HSE gives CaAl2O4 (calcium aluminum oxide) [No. 14] a calculated band gap of 6.3 eV.
HSE gives ordered Hg0.75Cd0.25S [No. 121] a calculated band gap of 0.8 eV.
HSE gives Tl2SnSb2S6 [P-3] a calculated band gap of 1.7 eV.
r2SCAN+rVV10 predicts that HgSnBi2 [Pmmn] has a calculated band gap of 0.0 eV.
r²SCAN predicts that Mg3GaN [Pm-3m] has a calculated band gap of 0.0 eV.
HSE predicts that LaZrTa3O11 (lanthanum zirconium tantalum oxide) [No. 182] has a calculated band gap of 5.3 eV.
HSE06 with spin-orbit coupling predicts that TlSe-type In0.5Ga0.5Se has a calculated band gap of 0.1 eV.
HSE predicts that weberite-type Na2Te2O7 has a calculated band gap of 2.7 eV.